{"compound": "cubic Y2O3", "space_group": "Ia-3", "system": "Si on Y's site next to interstitial H, charge +1, spin 1/2, on the Y site with 6 O at a mean 2.28 Å, about C1 symmetry", "method": "DD-PBE0 on HSE06 geometries", "remark": "this charge is never the stable one", "total hydrogen spin population [electrons]": 0.25, "total oxygen spin population [electrons]": 0.36, "total silicon spin population [electrons]": 0.38, "total yttrium spin population [electrons]": 0.02}